DFT results

r2SCAN+SOC predicts that S substituting for As (site 1 of 2) in In5N2As3 [Imm2] (1 in 9) has a D(E) averaged from about 0.4 eV below to about 0.4 eV above E_F of 0.116 states/eV per atom.
HSE06 predicts that a lead-on-antimony substitution (PbSb) in rhombohedral Au₃Sb₂ [R3̄m, No. 166] (1 out of 14) has a D(E) averaged from about 0.4 eV below to about 0.4 eV above E_F of 0.371 states/eV per atom.
PBEsol gives neutral antisite germanium on the tin sublattice (GeSn) (next to 1 Si and 3 Sn) in trigonal Sn₃Ge₇Si₂ [P3m1, No. 156] (36-atom supercell) (remark: doubtful) a D(E) averaged from about 0.4 eV below to about 0.4 eV above E_F of 0.165 states/eV per atom.
optB88-vdW predicts that an indium-on-palladium substitution (InPd) (next to 8 Pd and 4 Sc) in tetragonal Pd₆ScLa [P4/mmm, No. 123] (1 out of 24) has a D(E) averaged from about 0.4 eV below to about 0.4 eV above E_F of 0.230 states/eV per atom.
HSE06+D3(BJ) predicts that a neutral fluorine vacancy (VF) (site 2 of 6) in triclinic AuSb₂F₁₂ [P1̄, No. 2] (30-atom supercell) (remark: doubtful: a label or description may not fit the structure that was computed) has a D(E) averaged from about 0.4 eV below to about 0.4 eV above E_F of 0.183 states/eV per atom.
r2SCAN predicts that a gallium-on-tin substitution (GaSn) (site 1 of 2) in trigonal Sn₂InAg₅Au₄ [P3m1, No. 156] (1 out of 8) has a D(E) averaged from about 0.4 eV below to about 0.4 eV above E_F of 0.290 states/eV per atom.
r2SCAN predicts that a neutral Ni-on-Sb antisite (5-fold site) in La2Pd4NiSb3 [P-4m2] (30-atom cell) has a D(E) averaged from about 0.4 eV below to about 0.4 eV above E_F of 0.797 states/eV per atom.
PBEsol gives orthorhombic Mo₆W₅V [Immm, No. 71] (remark: doubtful: it relaxed to a cell whose proportions differ from the given one's by over 8%) a D(E) averaged from about 0.4 eV below to about 0.4 eV above E_F of 0.504 states/eV per atom.
r2SCAN predicts that Cd substituting for Ga in TiMo2GaC2 [P63/mmc] (1 in 8) has a D(E) averaged from about 0.4 eV below to about 0.4 eV above E_F of 0.408 states/eV per atom.
optB88-vdW predicts that YAuBi2 [P4/mmm] has a D(E) averaged from about 0.4 eV below to about 0.4 eV above E_F of 0.471 states/eV per atom.
TM predicts that orthorhombic NiTaGe [Pnma, No. 62] has a D(E) averaged from about 0.4 eV below to about 0.4 eV above E_F of 0.555 states/eV per atom.
PBEsol predicts that trigonal Ga₆Hf₁₀N [P3̄1m, No. 162] has a D(E) averaged from about 0.4 eV below to about 0.4 eV above E_F of 0.678 states/eV per atom, an isotropic shear modulus μ (Hill approximation) of 71.36 GPa, an E_VRH of 182.4 GPa, an elastic stiffness c11 of 251.6 GPa, an elastic stiffness c12 of 111.6 GPa and an elastic stiffness c13 of 80.43 GPa.
r2SCAN+rVV10 gives an yttrium-on-lanthanum substitution (YLa) in orthorhombic NiLaSrO₄ [Cmcm, No. 63] (1 out of 4) a D(E) averaged from about 0.4 eV below to about 0.4 eV above E_F of 0.115 states/eV per atom, a spin polarization near E_F of 80.82 %, a total magnetization of the cell of 3.998 μB and a largest single-site spin moment (m_max) of 1.173 μB.
r2SCAN-L predicts that NbPt12Zn3 [P4/mmm] has a D(E) averaged from about 0.4 eV below to about 0.4 eV above E_F of 0.676 states/eV per atom.
HSE06 gives an iron-on-vanadium substitution (Fe(V)) in orthorhombic V₂TiSi₆ [C222, No. 21] (1 out of 8) a D(E) averaged from about 0.4 eV below to about 0.4 eV above E_F of 0.267 states/eV per atom.
r2SCAN+SOC gives a neutral silver vacancy (VAg) in rhombohedral ZnCu₂AgSc₄ [R3̄m, No. 166] (32-atom supercell) a D(E) averaged from about 0.4 eV below to about 0.4 eV above E_F of 0.781 states/eV per atom.
LDA predicts that tetragonal Al₄Ir₂Fe [P4/mmm, No. 123] has a D(E) averaged from about 0.4 eV below to about 0.4 eV above E_F of 0.365 states/eV per atom.
PBEsol gives tetragonal Al₂ScLu₅N [I4mm, No. 107] a D(E) averaged from about 0.4 eV below to about 0.4 eV above E_F of 0.727 states/eV per atom, an isotropic shear modulus μ (Hill approximation) of 52.57 GPa, an E_VRH of 128.1 GPa, a frequency of the highest optical mode at Γ in the computed cell of 439.4 1/cm, a ΔE_mix vs. Fm3̄m Sc₆Al₂N and Fm3̄m Lu₆Al₂N of 4.273 meV atom⁻¹ and a Poisson's ratio ν_H in the Hill approximation of 0.218.
r2SCAN predicts that rhombohedral Cu₁₅GaPt₁₆ [R3̄m, No. 166] has a D(E) averaged from about 0.4 eV below to about 0.4 eV above E_F of 0.469 states/eV per atom.
BEEF-vdW predicts that tungsten on a lattice site (WSn) in α-Sn [Fd3̄m, No. 227] (1 out of 32) (remark: doubtful: a missing or small moment may come from starting with too little spin, or none) has a D(E) averaged from about 0.4 eV below to about 0.4 eV above E_F of 0.263 states/eV per atom.
r2SCAN predicts that a neutral Cu vacancy (14-fold site) in Cu3ZnAl2 [Imma] (24-atom cell) has a D(E) averaged from about 0.4 eV below to about 0.4 eV above E_F of 0.180 states/eV per atom.
PBEsol predicts that a neutral carbon vacancy (VC) (site 4 of 4) in monoclinic Ti₂Hf₅C₇ [C2/m, No. 12] (42-atom supercell) has a D(E) averaged from about 0.4 eV below to about 0.4 eV above E_F of 0.190 states/eV per atom.
PBEsol predicts that a zirconium-on-gold substitution (ZrAu) in hexagonal Au₂Nb [P6/mmm, No. 191] (5.56% Zr doping) has a D(E) averaged from about 0.4 eV below to about 0.4 eV above E_F of 0.604 states/eV per atom.
optPBE-vdW predicts that P substituting for Se (site 4 of 4) in Pt4SSe4Te3 [P1] (1 in 8) (remark: doubtful: the average over energy may be far from the value at the Fermi level itself, and can even change the other way) has a D(E) averaged from about 0.4 eV below to about 0.4 eV above E_F of 0.333 states/eV per atom.